First-principles data

According to rev-vdW-DF2, the reaction Al(CH3CH(CH2)CH3)(N(CH3)2)* → Al(N(CH3)2)* + CH3CH(CH2)CH3* on Al/Sc-terminated Al3Sc(111) (remark: this method missed its lab check; the barrier may be too low, as DFT didn't follow the whole path) has a barrier height from the adsorbed reactant to the transition state of 1.40 eV. According to r2SCAN+rVV10, Pca2_1 Hf0.5Zr0.5O2:(Gd,Ga) with 6.25% Gd and 6.25% Ga on the cation sublattice and 3.12% charge-compensating V_O on the O sublattice (stress-free, one quasi-random Hf14Zr14Gd2Ga2O62 cell, single domain, axis 1 the long one and 3 along the polarization as counted from fluorite) has a clamped-ion contribution to the piezoelectric constant e33 of 0.57 C m⁻², an internal-strain term of e33 of -2.12 C m⁻² and a clamped-ion elastic stiffness C33 of 432 GPa.